Calculated properties

crystal & space group & case & method & calculated band gap E_g [eV] & measured \\
\hline
monoclinic ordered In₀.₅Ga₀.₅S & C2/m, monoclinic & - & PBEsol+D3 & 1.0 & - \\
MgCd4O5 & I4/mmm & (001) surface, 11.5 Å film & DFT-r2SCAN & 0.5 & - \\
rhombohedral NiTe & R3m, rhombohedral & - & DFT-HSE06 & 0.0 & - \\
tetragonal ordered ZnSe₀.₅Te₀.₅ & I4̄2d, tetragonal & - & DFT-HSE06 & 2.1 & ZnSe0.5Te0.5 (alloy, F-43m): band gap 2.12 eV \\
(112̄0) hexagonal ScLuLa₂O₆ surface & P6̄m2, hexagonal & 7.5 Å thin film & r2SCAN+D3(BJ)-ATM & 3.3 & - \\
(112̄0) hexagonal NbHfCS surface & P6̄m2, hexagonal & 8.3 Å thin film & DFT-HSE06 & 0.0 & - \\
(100) monoclinic Pd₂Pt₈Rh surface & C2/m, monoclinic & 13.6 Å thin film & DFT-HSE06 & 0.0 & - \\
tetragonal GaZn₃Pt₄ & I4/mmm, tetragonal & - & DFT-HSE06 & 0.0 & - \\
monoclinic ordered Zr₀.₅Ti₀.₅I₂ & Cm, monoclinic & - & HSE12 & 0.5 & - \\
TiNb3C2P2 & P3m1 & (11-20) surface, 4.9 Å film & DFT-HSE06 & 0.0 & - \\
PdNi2Al3 & P4/mmm & (101) surface, 11.1 Å film & optB86b-vdW & 0.0 & - \\
triclinic GaNi₄V & P1̄, triclinic & - & BEEF-vdW & 0.0 & - \\